SiH(OSiH3)2-SiH3 cluster model of Si native oxide with its Si-Si bond oxidized by H2O2 and NH3 in aqueous solution, 3 further explicit waters, etchant at 1 mol/L, its parts already together, multistep oxidation by ωB97M-V/SMD//B3LYP-D4 (remark: this method missed its lab check; the change with temperature is unreliable; rough, as its top isn't a saddle) → maximum Gibbs energy rise from the reactants or any minimum to a later transition state at 80 °C 68.6 kJ/mol, log10 k (Eyring, per bond, k in s⁻¹, 80 °C, 1 M preassociated etchant) 2.7
VN (space group P-6m2), Pt migration by the vacancy mechanism, on V's site, paired with a vacancy of V by optB86b-vdW on r²SCAN geometries (remark: not checked against measurements; a structure wasn't relaxed in its final electronic state; activation energies built on it missed their lab check) → migration energy in the (001) plane 3.18 eV, upper bound on the migration barrier for three-dimensional diffusion 3.18 eV, highest transition-state energy among the impurity hops, referenced to the ground-state impurity–vacancy complex 2.97 eV
clean (0001) surface of α-quartz SiO2, reconstructed into siloxane bridges, Hf atom (in C9H24HfN3; bonded to 3 N, and to O of the surface) of the adsorbed product of the step Hf(NEtMe)4 → Hf(NEtMe)3* + NEtMe*, coverage 0.70 per nm² by PBEsol ΔSCF on r²SCAN+rVV10 geometries (remark: not checked against measurements; the product may have lower forms; less sure for a transition metal in a compound) → Hf 4f7/2 binding energy minus that of Hf coordinated to 4 N in gas-phase TEMAHf 0.51 eV
ordered Hf0.5Zr0.5O2 (space group Pc, no. 7), C_{O}-F_{O}, polar orthorhombic phase, Hf and Zr in alternate (001) planes, charge -2, spin 1/2, on the O site with 1 Hf and 2 Zr at a mean 2.11 Å and the O site with 2 Hf and 2 Zr at a mean 2.19 Å, about C1 symmetry, nucleus: Zr with 6 O at 2.11 to 2.43 Å and 1 F at 2.14 Å, with the most spin by DFT-HSE06 (remark: hardly checked against measurements for such a metal; much of the isotropic part may be the PAW potential's error; the isotropic part is numerically unsure by about 3 MHz; the orbital term is left out, and may be large; the isotropic part lacks core polarization) → ⁹¹Zr hyperfine interaction tensor eigenvalue closest to zero 56.2 MHz, zirconium-91 principal hyperfine coupling (intermediate in magnitude) 83.0 MHz, ⁹¹Zr principal hyperfine coupling constant of largest magnitude 105 MHz
amorphous In-Ga oxide (In:Ga = 2:1), O atom (bonded to 2 In and 1 Ga at 1.88 to 2.15 Å), defect-free, quenched sample 6 by r²SCAN with semicore states (remark: such values missed their lab check; a learned potential made the glass) → ¹⁷O quadrupolar coupling constant C_Q 3.26 MHz
amorphous multicomponent oxide with In, Ga and Zn cations in a mole ratio of 3:2:1, Zn atom (bonded to 4 O; to 5 O without the defect; 3.69 Å from the defect) at an O vacancy (charge 0; the missing O was bonded to 1 In, 2 Ga and 1 Zn; nearest metals In at 1.6 Å, Ga at 1.6 Å, Ga at 2.7 Å, Zn at 3.1 Å and Ga at 3.2 Å) by DFT-r2SCAN (remark: such values missed their lab check; a learned potential made the glass; the structure isn't a minimum in HSE06) → electric quadrupole interaction constant C_Q(⁶⁷Zn) 23.4 MHz, electric-field-gradient (EFG) asymmetry η 0.50
diffusion of the pair of substitutional Cr and a vacancy on Al sites along the Σ3 (111)[1-10] symmetric tilt grain boundary in CsCl-type IrAl by RPBE (remark: not checked against measurements) → Em along [1-10] 1.21 eV, Em along [11-2] 1.21 eV, lowest-direction migration energy relative to bulk -2.02 eV, migration barrier in the easiest direction minus the bulk's, plus the segregation energy -0.67 eV
a-Si3N4 whose surface holds 4.3 F and 4.3 NH per nm², surface N atom (bonded to H and 2 Si, and to Al of the adsorbate; 0.8 Å below the adsorbate-free surface's top heavy atom) beside intact adsorbed AlCl3, coverage 0.86 per nm² by PBEsol ΔSCF on r²SCAN+rVV10 geometries (remark: its lab check passed, but had no case like this; one small patch, and a learned potential made the glass; the surface is metastable, as it has a lower form) → N 1s core-level binding energy (CLBE, from the surface's pre-adsorption vacuum level, aligned to one measured peak) 403.97 eV, ΔBE(N 1s) vs. the substrate peak 1.03 eV
hydroxylated tetragonal SrTiO3(001) surface with SrO termination in reconstructed form, carrying OH that bridge two Sr and lattice OH, after 5.0 OH per nm² were exchanged for Cl, 1.21 nm² cell by r²SCAN+rVV10 (remark: a rebuilt layer, which a real surface needn't reach) → mean Bader charge before modification of surface Sr bonded to 2 Cl of the added atoms 1.63 e, average Bader charge on surface Sr atoms with 2 added Cl, after surface modification 1.62 e, initial mean bond distance to back-bonded O neighbours, intact bonds, for surface Sr that takes up 2 added Cl 2.626 Å, post-modification average Sr–O back-bond distance (unbroken bonds) at surface Sr sites with 2 added Cl 2.647 Å
gaseous W(SiMe3)F5, name: pentafluoro(trimethylsilyl)tungsten by G0W0@ωB97X-D3(BJ)//ωB97X-D3(BJ) (remark: not checked against measurements) → binding energy of occupied level 7, counted from the highest, with levels of like energy grouped 14.4 eV, binding energy of occupied level 8, counted from the highest, with levels of like energy grouped 14.7 eV, binding energy of occupied level 9, counted from the highest, with levels of like energy grouped 14.9 eV, binding energy of occupied level 10, counted from the highest, with levels of like energy grouped 14.9 eV, binding energy of occupied level 11, counted from the highest, with levels of like energy grouped 15.2 eV, binding energy of occupied level 12, counted from the highest, with levels of like energy grouped 15.5 eV
otherwise clean Ge(001)-2x1, the first atom's dimer partner being one Ga atom, reaction Cl* + H* → HCl(g) (recombinative desorption) at neighbouring atoms of two dimers in one row (Ge-Cl and Ge-H), 2.56 nm² cell by r²SCAN+rVV10 (remark: not checked against measurements) → ΔE to the non-interacting products (reaction energy) 1.87 eV, ΔE_rxn (adsorbed products, before desorption) 1.80 eV, ΔE_des of the gaseous product 0.08 eV
protolysis reaction Ti(CH3)Cl3(g) + CH3CH(CH3)OH(g) → Ti(CH3CH(CH3)O)Cl3(g) + CH4(g) by transition-state theory with Eckart tunneling on ωB97M-V//ωB97X-D3(BJ) (remark: this method missed its lab check on rates) → log10 of the ratio of reaction rate to collision rate at 100 °C in the high-pressure limit -11.1, log10 of the ratio of reaction rate to collision rate at 200 °C in the high-pressure limit -10.2, log10 of the ratio of reaction rate to collision rate at 300 °C in the high-pressure limit -9.6, log10 of the ratio of reaction rate to collision rate at 400 °C in the high-pressure limit -9.2
amorphous multicomponent oxide with In, Ga and Zn cations in a mole ratio of 2:1:1, Ga atom (neighbours O at 1.82, 1.83 and 1.93 Å; H at 1.57 Å; nearest metal In at 3.13 Å; 1.57 Å from the defect) at an O vacancy holding one H (charge -1; as H on metal; the missing O was bonded to 1 In and 2 Ga; nearest metals Ga at 1.9 Å, Ga at 2.0 Å, In at 2.3 Å, In at 3.0 Å and Zn at 3.5 Å) by LAK ΔSCF on r²SCAN geometries (remark: not checked against measurements; a learned potential made the glass; it may ionize in a larger cell; metals trap two of the electrons, and in HSE06 such forms are almost never as stable as charge +1; without the cell's charged background, about 0.2 eV higher per unit of positive charge) → gallium 2p core-level binding energy minus its mean value in the film without defects -0.22 eV
SiH2 on the Si-terminated IrSi(011) surface (axes b < a < c) with a precoverage of 15.3 Si per nm², 1.57 nm² cell by rev-vdW-DF2 (remark: the surface itself rearranges; the layer is metastable) → shortest Si-Si bond length at the adsorbate/surface interface 2.35 Å, intramolecular Si–H bond length of the adsorbed species 1.50 Å
wurtzite GaN (space group P63mc, no. 186), Li_{Ga}-Si_{Ga}, charge 0, spin 1/2, about Cs symmetry, nucleus: N with 4 Ga at 1.95 Å, 3.0 Å from the atom with the most spin by DFT-HSE06 → PAW-sphere p spin population of the atom 0.033 electrons
ZnF2(110) with a single extra ZnF2 formula unit, ligand transfer F* + TiCl4 → Cl* + TiFCl3, which hands Cl to the added Zn atom (originally bonded to 5 F), 1.65 nm² cell by r²SCAN+rVV10 (remark: not checked against measurements; the product has a lower form) → ΔE (most strongly bound state found → separated products) 1.75 eV
non-crystalline In-Zn oxide of metal composition In:Zn = 1:1, O atom (bonded to 2 In and 2 Zn; 3.13 Å from the defect) at an O vacancy (charge 0; the missing O was bonded to 3 In; nearest metals In at 2.0 Å, In at 2.3 Å, In at 2.6 Å, Zn at 3.2 Å and Zn at 3.3 Å) by DFT-r2SCAN (remark: such values missed their lab check; a learned potential made the glass; it may ionize in a larger cell) → ¹⁷O quadrupolar coupling constant C_Q 2.65 MHz, electric-field-gradient (EFG) asymmetry η 0.48
c-Si, Sb_{Si}-Zn_{Si}, in its lowest form at each charge by DD-r²SCAN → P_min (q = 0), lowest principal value of the elastic dipole tensor Pij (P > 0 for expansion) 3.4 eV, median of the three elastic dipole tensor eigenvalues for the defect with charge 0 (positive when the crystal tends to expand) 10.0 eV, elastic dipole tensor, max. principal value (q = 0, > 0 for expansion) 10.8 eV
non-crystalline InGaZnO4 carrying 6.9 OH per nm² of surface, N atom (bonded to 2 C and Ga; accepting an H bond from O) of intact adsorbed Ga(NMe2)3, coverage 0.86 per nm² by r²SCAN ΔSCF on r²SCAN+rVV10 geometries (remark: its lab check passed, but had no case like this; one small patch, and a learned potential made the glass; the surface is metastable, as it has a lower form; a bond of the surface opens) → N 1s core-level binding energy (CLBE, from the surface's pre-adsorption vacuum level, aligned to one measured peak) 403.33 eV
bare Cu(110) surface, ordered monolayer of the carboxylic acid C7H6O2 (R-COOH → RCOO* + ½ H2, R = phenyl), 4.46 molecules per nm², 2 per cell by r²SCAN+rVV10 on rev-vdW-DF2 geometries (remark: this kind of calculation missed its lab check; such changes were mostly too negative; a thicker slab binds a little more weakly) → ΔWF upon coating -0.49 eV
product complex of the gas-phase ligand exchange Rh(Me-amd)(CO)2 + SiH2Cl2 → RhCl(CO)2 + SiH2ClN(C(CH3)(NCH3))(CH3), singlet; Me-amd: N,N'-dimethylacetamidinate by ωB97X-D3(BJ) → r(Si–N) for the bond made in the reaction 1.75 Å, Mayer bond order for the silicon–nitrogen bond established in the course of the reaction 1.00
Ge(111) surface with each topmost Ge atom bonded to one H atom, etch step (*Ge)GeH3 + HCl(g) → *GeH + GeH3Cl(g) (HCl breaking the last Ge-Ge back bond), 1.25 nm² cell by HSE06-D3(BJ)//r²SCAN+rVV10 (remark: not checked against measurements) → pre-reaction adsorption energy (negative = favorable) -0.17 eV, overall reaction energy (isolated reactants to isolated products) 0.08 eV, reaction energy before product desorption (relative to isolated reactants) -0.22 eV, E_des of the gaseous product 0.30 eV
the aqueous cleavage of the Si-Si bond of Si(OH)3-Si(SiH3)2GeH3 (a cluster model of SiGe) by water, 3 further explicit waters, in pure water, associative path by ωB97M-V/C-PCM//B3LYP-D4 (remark: this method missed its lab check) → maximum Gibbs energy rise from the reactants or any minimum to a later transition state at 25 °C 94.1 kJ/mol, log10 of the reaction rate per bond in 1/s from the Eyring equation for pure water at 25 °C -3.7
Si-C bond breaking by aqueous F⁻/NH4⁺ etchant in the Si(OH)F2-CH3 cluster model of low-k carbon-doped oxide, 3 further explicit waters, etchant at 1 mol/L, its parts already together, associative path by LC-ωPBE-D3(BJ)/SMD//B3LYP-D4 (remark: this method missed its lab check) → reactant-complex free energy at 25 °C, referenced to the free reactants 16.5 kJ/mol, Gibbs free energy change at 25 °C from the separated reactants to transition state 1 (Si-F bond-forming step) 37.1 kJ/mol, relative Gibbs energy of intermediate 1 (adduct, 25 °C, separated reactants = 0) 17.2 kJ/mol, free energy of the second transition state (Si-O bond formation with 2 hydrogen transfers) with respect to the isolated reactants at 25 °C 128.9 kJ/mol, Gibbs free energy change from the separated reactants to the second intermediate, an adduct, at 25 °C 117.7 kJ/mol, ΔG(separated reactants → TS3) at 25 °C with 2 H transfers in TS3 128.7 kJ/mol
extra Ni atom in organosilicate glass (SiCOH) with one methyl group to three Si, mean over cells' lowest sites by PBEsol on r²SCAN geometries (remark: not checked against measurements; the glass is a bond-switching model) → E(1+/2+) - E_VBM 0.47 eV, E(0/1+) - E_VBM 2.54 eV, E(1-/0) - E_VBM 5.18 eV
InAl3As4 (space group P-43m), Si on In's site, an ordered alloy by DD-RSH-CAM (remark: a further charge may be stable; this method missed its lab check) → maximum stable charge state, q_max 1 e, lowest thermodynamically stable charge state -1 e
the reactant complex of the gas-phase protolysis Pt(CH3)(cod)Cl + HCl → Pt(cod)Cl2 + CH4, singlet; cod: 1,5-cyclooctadiene by ωB97X-D3(BJ) → length of the Pt–C bond that is cleaved in the reaction 2.04 Å, bond order (Mayer) of the Pt–C bond broken on going from reactants to products 0.94, length of the H–Cl bond that is cleaved in the reaction 1.30 Å, bond order (Mayer) of the H–Cl bond broken on going from reactants to products 0.89, r(Pt–Cl) for the bond made in the reaction 3.69 Å, Mayer bond order for the platinum–chlorine bond established in the course of the reaction 0.07
amorphous multicomponent oxide with In, Ga and Zn cations in a mole ratio of 1:4:1, O atom (bonded to 1 In, 1 Ga and 1 Zn at 1.80 to 2.16 Å), defect-free, quenched sample 6 by r²SCAN with semicore states (remark: such values missed their lab check; a learned potential made the glass) → ¹⁷O quadrupolar coupling constant C_Q 4.55 MHz
GaAlAs2 (P-4m2) with O on 3.12% of the As sites (6.8×10²⁰ cm⁻³), ordered alloy, periodic array of neutral dopants, at the undoped r2SCAN lattice, site symmetry m, no spin-orbit coupling by LAK on r²SCAN geometries (remark: not checked against measurements; another form is close in energy, and other methods may prefer it) → percentage contribution of oxygen to the conduction band minimum (CBM) 0.7 %, exchange splitting of the conduction band minimum (minority minus majority spin) -0.083 eV
bixbyite In2O3, V_O, charge +2 by PBEsol (partly with r²SCAN force constants) + T-matrix (remark: not checked against measurements; the defect's scattering is probably a little low; a charged defect's resonance can depend on the cell's size; the change in the bonds probably reaches beyond the atoms calculated; a lower structure may have been missed; this charge state may not be the stable one) → minimum resonant phonon-scattering frequency, sharp or broad, from the phase shifts δ(ω) 3.1 THz
luzonite-type Ga0.75Al0.25As, Ge_{Al} defect, an ordered alloy by DD-RSH-CAM (remark: this method missed its lab check) → maximum stable charge state, q_max 1 e, lowest thermodynamically stable charge state 0.00 e
O vacancy near the interface of SiO2 on Si-strained Si0.75Ge0.25(110), 3.4 Å into the amorphous SiO2 from interface 2, at a site bonded to 2 Si by DFT-HSE06 (remark: one site in one model; one charge is only metastable; the carrier is trapped on other atoms nearby; its rebonding leaves an atom further out short of a bond; this method missed its lab check) → thermodynamic charge transition level ε(+1/0) referenced to the Si0.75Ge0.25 valence band maximum -1.03 eV, thermodynamic transition level (+1/0), energy below the conduction band edge of Si0.75Ge0.25 1.93 eV, Fermi level above the amorphous SiO2 VBM at which charge states +1 and 0 have equal formation energy 2.83 eV, conduction band minimum of amorphous SiO2 minus the (+1/0) charge transition level 4.64 eV